Calculated properties

Crystal & Space group & Method & Unscreened plasma energy of free electrons [eV] & Least unscreened plasma energy over polarisations [eV] & Lowest plasmon [eV] & Plasmonic quality −ε1/ε2 at 633 nm & Sunlight absorbed by an opaque piece [%] & Daylight through a 10 nm film [%] \\
\hline
YPd$_3$Ga$_2$ & #191 & r2SCAN meta-GGA & 5.55 & 3.93 & 6.48 & 0.43 & 39 & 39 \\
Ba$_3$Rh$_7$Zn$_2$ & #166 & r2SCAN meta-GGA & 2.92 & 1.61 & 11.16 & 0.24 & 39 & 24 \\